Relaxed structures from a DFT study of the aqueous cleavage of the Si-O bond of Si(OH)2F-OH by OH⁻; 3 further explicit waters

They can include metastable forms and fragments. Learned potentials proposed many of the starting structures.

The reactants' complex (1 F, 10 H, 7 O and 1 Si atoms, charge -1, singlet), relaxed in B3LYP-D4 in a continuum of water:
19
pbc="F F F"
O 0.713 -2.15 0.58
Si 0.897 -0.52 0.541
O 1.001 -0.09 2.121
F 2.409 -0.282 -0.062
O -0.14 0.285 -0.339
O -1.212 -0.801 -2.456
O -0.88 2.698 0.319
O -0.298 -3.244 -1.707
O 0.59 2.562 2.599
H 0.355 -2.587 -0.234
H 0.902 0.873 2.331
H -0.761 -0.438 -3.233
H -0.789 -0.341 -1.66
H -0.631 1.756 0.044
H -1.833 2.672 0.494
H -1.056 -3.823 -1.535
H -0.688 -2.409 -2.078
H 1.384 3.106 2.484
H 0.037 2.733 1.791

The products' complex (1 F, 10 H, 7 O and 1 Si atoms, charge -1, singlet), relaxed in B3LYP-D4 in a continuum of water:
19
pbc="F F F"
O 1.94 -0.644 -0.735
Si 1.068 -0.646 0.661
O 0.604 -2.196 0.932
F 2.179 -0.412 1.844
O 2.299 1.812 -1.879
O -0.067 0.45 0.75
O 0.12 2.714 -0.535
O -1.944 -2.786 0.165
O -2.589 -0.163 0.444
H 2.118 0.235 -1.154
H 3.08 2.276 -1.54
H 1.524 2.251 -1.438
H -0.31 -2.457 0.652
H -0.659 2.775 -1.107
H 0.015 1.841 -0.032
H -2.307 -1.869 0.285
H -2.404 -3.331 0.821
H -1.624 0.101 0.591
H -3.042 0.047 1.275
